Calculated properties

Task: estimate the transition-state theory on optB88-vdW//r²SCAN+rVV10 (no better than guessing on published processes) result for the initial uptake of tricarbonyl(trimethylenemethane)ruthenium after the inhibitor 1,3-dimethylimidazol-2-ylidene (100 Pa; a layer with a one-molecule gap in each cell wherever it stays) on adsorbate-free Ru(0001) against model SiOCH (methylated a-SiO2, 2.8 Si-bound CH3 and 1.4 OH per square nanometre) (under 10 Pa of precursor) (remark: r2SCAN+rVV10 missed its lab check on sticking probabilities; first steps on ideal surfaces, not a film's selectivity; one patch of a glass that a learned potential made; the slab may have a lower form; this approach missed its lab check on selectivity; uptake on Ru(0001) is rough; uptake on SiOCH may be too low).
Answer: log10(R_Ru(0001)/R_SiOCH) for uptake at 150 °C 0.6